Crystal  Space group  Case  Functional  Remark  Result
gas-phase oxidative addition of H₂O to IrH(PF₃)₃ to form IrH₂(OH)(PF₃)₃  -  -  r2SCAN-D4//ωB97X-D3(BJ)  the same calculation in ωB97M-V missed its lab check on activation energies  singlet TS enthalpy relative to isolated reactants (T = 298 K) 78.8 kJ/mol
ZnO (space group P63mc) with 1.39% Sc occupancy of the Zn sites (5.9×10²⁰ Sc atoms per cm³)  -  periodic array of neutral dopants, at the undoped r2SCAN lattice, no spin-orbit coupling  LAK on r2SCAN geometries  not checked against measurements  free-electron-to-donor ratio n/ND 1
wurtzite AlN  P6₃mc  substitutional iridium impurity at the aluminum site, charge +1, spin 1/2, about C1 symmetry, nucleus: Ir with 4 N at 1.97 to 2.06 Å, part of the defect and with the most spin  PBEsol on HSE06 geometries  transition-metal guests' couplings missed their lab check; the orbital term is left out, and may be large; the isotropic part lacks core polarization  anisotropic ¹⁹³Ir hyperfine constant b (A∥ = a + 2b) 22.9 MHz
bare (101) surface of anatase TiO₂  -  Si atom (bonded to 4 F, and to O of the surface) of intact adsorbed SiF4, coverage 0.86 per nm²  r2SCAN+rVV10  at best metastable, as a reacted form is lower  distance from Si to its nearest bonded F neighbour 1.57 Å; Si-F bond length (max) 1.72 Å; d(Si–O_surf) 1.73 Å; vertical position with respect to the top non-H surface atom prior to adsorption 1.4 Å
amorphous SiO₂ with an areal OH density of 4.1 groups/nm²  -  reaction O-H* + O-Cu(dmap)* → (O)2Cu* + Hdmap (later ligand exchange; following O-H* + Cu(dmap)2 → O-Cu(dmap)* + Hdmap; the grafted Cu is bonded to one O of the surface; dmap = 1-dimethylamino-2-propoxo), 1.45 nm² cell  rev-vdW-DF2//r2SCAN+rVV10  not checked against measurements; may be largely strain; one patch of a glass that a learned potential made  reaction energy ΔEr to the isolated products 2.45 eV; energy of reaction to the adsorbed products (desorption not included) -0.01 eV; energy of desorption of the gaseous product 2.47 eV
Sb segregated to the coincidence interface between Mo(110) and body-centered cubic Ta(110)  -  one solute atom per 0.63 nm², matched at 9:8 surface cells, rotated by 19.5°, Ta strained by 1.1% and 1.1%  r2SCAN  not checked against measurements; an idealized interface, with no sites tried inside the Ta; an atom of the conductor has entered the other material  min E_seg vs. substitutional solute in bulk Mo (E_seg < 0: segregation favored) -0.35 eV
Au at the symmetric Σ17 [001] tilt grain boundary with (530) boundary plane in bcc Mo  -  most stable site, one solute atom per 0.87 nm²  r2SCAN  -  smallest Au-Mo spacing around the Au solute 2.57 Å; Bader charge of the gold solute -1.23 e; Voronoi cell volume of the Au solute 16.8 Å³
H-decorated As vacancy near the interface of In₀.₅Ga₀.₅As grown pseudomorphically on InP(001)  -  0.8 Å into the In0.5Ga0.5As from interface 1  HSE06  one site in one model; a metastable level; its depth differs with its charge; this method missed its lab check  trap energy ET − EV for the +2/+1 transition, with respect to the In₀.₅Ga₀.₅As valence band 0.48 eV
bare amorphous HfO2  -  ligand transfer O* + CF4 → O-CF3* + F*, which hands F to a top Hf atom (originally bonded to 5 O), 1.19 nm² cell  transition-state theory on HSE06-D3(BJ)//r2SCAN+rVV10  not checked against measurements; a lower path may exist; one patch of a glass that a learned potential made  log10(rate/s⁻¹) per free site, from the gas at 1 Torr and 150 °C -17.3; log10(rate/s⁻¹) per free site, from the gas at 1 Torr and 250 °C -13.6; log10(rate/s⁻¹) per free site, from the gas at 1 Torr and 350 °C -11.0; lg(k/s⁻¹) at 150 °C, reactant already adsorbed -10.5; lg(k/s⁻¹) at 250 °C, reactant already adsorbed -6.2; lg(k/s⁻¹) at 350 °C, reactant already adsorbed -3.2
zircon-type HfSiO₄  -  hydrogen–titanium defect pair (Hᵢ–Ti_Hf), charge 0, spin 1/2, about C1 symmetry, nucleus: O with 1 Si at 1.61 Å, 1 Ti at 2.09 Å and 1 Hf at 2.21 Å, 2.09 Å from the atom with the most spin  r2SCAN on HSE06 geometries  in a test radical the isotropic part was over 25% off the all-electron value  a_iso(¹⁷O) 1.86 MHz; ¹⁷O anisotropic HFCC A_aniso (A∥ = A_iso + 2A_aniso) -2.29 MHz
amorphous In-Zn oxide (In:Zn = 2:1)  -  O atom (bonded to 4 In; 3.50 Å from the defect) at interstitial H (charge -1; as H on metal; nearest metals Zn at 1.7 Å, In at 1.9 Å, Zn at 2.8 Å, Zn at 3.0 Å and Zn at 3.4 Å)  r2SCAN  not checked against measurements; a learned potential made the glass; usually not the lowest form at this charge; includes a lasting rearrangement of the glass; without the cell's charged background, about 0.2 eV higher per unit of positive charge; with the core hole its sign may differ  initial-state oxygen 1s core-electron binding energy minus its mean value in the film without defects 0.35 eV; initial-state O 1s core-level binding energy shift relative to the same atom in the defect-free structure -0.22 eV
amorphous In-Ga-Zn oxide (In:Ga:Zn = 5:1:6)  -  O atom (bonded to 1 In and 3 Zn; 2.88 Å from the defect) at an O vacancy (charge +2; the missing O was bonded to 2 In and 2 Zn; nearest metals Zn at 2.1 Å, In at 2.2 Å, In at 2.6 Å, Zn at 2.8 Å and Zn at 3.1 Å)  LAK on r2SCAN geometries  such values missed their lab check; a learned potential made the glass  ¹⁷O C_Q 3.10 MHz
hexagonal HfB₂  P6/mmm  W solute, rich limits set by the pure elements or spontaneous vacancies, ignoring other compounds  optB86b-vdW on r2SCAN geometries  not checked against measurements; may not be converged with the cell's size; this route is in doubt  equilibrium activation energy for diffusion by the interstitial mechanism, relative to its most stable site (Hf-rich limit) 12.93 eV; equilibrium activation energy for diffusion by the interstitial mechanism, relative to its most stable site (B-rich limit) 16.06 eV
amorphous Ga-Zn-O with Ga:Zn = 1:1  -  Ga atom (bonded to 4 O; 3.97 Å from the defect) at an O vacancy holding one H (charge -1; as H on metal; the missing O was bonded to 2 Ga and 1 Zn; nearest metals Ga at 1.9 Å, Zn at 2.1 Å, Ga at 2.6 Å, Zn at 3.0 Å and Zn at 3.1 Å)  r2SCAN  not checked against measurements; a learned potential made the glass; metals trap two of the electrons; without the cell's charged background, about 0.2 eV higher per unit of positive charge; with the core hole its sign may differ  initial-state gallium 1s core-electron binding energy minus its mean value in the film without defects -0.08 eV; initial-state Ga 1s core-level binding energy shift relative to the same atom in the defect-free structure -0.13 eV
cubic Ir  Fm-3m  (111) cleavage through a layer of substitutional Re on Ir sites, 3.91 Re per nm² or 1 per 4 primitive cells of the plane, neutral cell, cut between atomic planes 2.22 Å apart, with Re in the crystal before cleaving  r2SCAN  -  Bader charge on Re 0.79 e; nearest Re–Ir separation 2.702 Å; sheet-normal dilatation 0.04 Å
beta-Ga₂O₃  -  nitrogen–iron defect pair (N_O–Fe_Ga), charge +1, spin 5/2, on the Ga site with 6 O at a mean 2.00 Å and the O site with 3 Ga at a mean 1.87 Å, about Cs symmetry, nucleus: O with 3 Ga at 1.82 to 2.06 Å and 1 Fe at 2.13 Å, 2.13 Å from the atom with the most spin, mean of 2 alike  PBEsol on HSE06 geometries  -  a_iso(¹⁷O) -9.97 MHz; ¹⁷O anisotropic HFCC A_aniso (A∥ = A_iso + 2A_aniso) -2.74 MHz; electric quadrupole interaction constant eQV_zz/h of O-17 -2.82 MHz; N↑ − N↓ in the atom's Voronoi cell 0.084 electrons
amorphous In-Zn-O with In:Zn = 5:1  -  In atom (with a share of the trapped electrons; neighbours O at 2.07, 2.15, 2.26, 2.33 and 2.37 Å; nearest metal In at 2.89 Å; 4.11 Å from the defect) at interstitial H (charge -1; as a hydroxyl; nearest metals In at 2.5 Å, In at 2.5 Å, In at 2.6 Å, In at 2.9 Å and In at 2.9 Å)  LAK ΔSCF on r2SCAN geometries  not checked against measurements; a learned potential made the glass; the structure isn't a minimum in HSE06; it may ionize in a larger cell; metals trap two of the electrons, and in HSE06 such forms are almost never as stable as charge +1; includes a lasting rearrangement of the glass; without the cell's charged background, about 0.2 eV higher per unit of positive charge  In 3d core-level binding energy shift relative to the In average in the defect-free film -0.52 eV
orthorhombic RhSi  Pnma  vacancy-assisted yttrium migration, on Rh's site, paired with a vacancy of Rh, axes b < a < c  PBEsol on r2SCAN geometries  the same calculation in r2SCAN missed its lab check; may not be converged with the cell's size; an upper bound  activation energy for diffusion with a frozen-in vacancy concentration 1.06 eV
bare InP(110)  -  band of the torsion of CH3 bonded to N (mixed with the skeletal bend at N bonded to two C and In; skeletal bend at In bonded to N and three P; one mode per cell) at the reacting site after the step SiMe3(NMe2) → SiMe3* + NMe2*, 1.5 nm² cell  PBEsol  the product may have lower forms  harmonic wavenumber 289 cm^-1
Ti(cyclo[CCHCHCHCH])* → Ti* + cyclo[CCHCHCHCH]* on N/Ti-terminated TiN(100)  -  -  r2SCAN+rVV10//rev-vdW-DF2  the same calculation in rev-vdW-DF2 missed its lab check  barrier height from the adsorbed reactant to the transition state 3.20 eV
tetragonal Nb₄N₃  I4/mmm  fluorine in an interstitial position, another low site, F next to 6 Nb and 12 N, 2.07 Å from the nearest ideal Nb site  PBEsol on rescaled r2SCAN geometries  not checked against measurements; the lowest interstitial has a host atom off its site, which may take a high barrier to reach  E − E_ref (no ZPE, ref. = most stable site in r2SCAN, with F adjacent to 6 Nb + 6 N and host N moved off-lattice) 0.34 eV
uncovered (111) face of aluminum  -  band of the antisymmetric C-H stretch of CH3 bonded to N (4 modes per cell) at the reacting site after the step SiMe3* → SiMe2* + Me* (earlier: SiMe3(NMe2) dissociates at its bond to NMe2), 1.1 nm² cell  r2SCAN+rVV10  not checked against measurements; the product may have lower forms  absolute IR intensity A per cell (E-field perpendicular to the surface) 16 km/mol
corundum (Al₂O₃)  -  fluorine–carbon defect pair (F_O–C_Al), charge +3, spin 1/2, about C1 symmetry, nucleus: Al with 5 O at 1.81 to 2.00 Å, 2.0 Å from the atom with the most spin  r2SCAN on HSE06 geometries  -  e²qQ/h of ²⁷Al 7.79 MHz; N↑ − N↓ in the atom's Voronoi cell -0.006 electrons
amorphous In-Zn-O with In:Zn = 1:1  -  O atom (bonded to 4 In; 2.96 Å from the defect) at an O vacancy (charge 0; the missing O was bonded to 2 In and 2 Zn; nearest metals In at 1.7 Å, In at 2.0 Å, Zn at 2.1 Å, Zn at 2.5 Å and In at 3.6 Å)  LAK on r2SCAN geometries  such values missed their lab check; a learned potential made the glass  ¹⁷O C_Q 1.33 MHz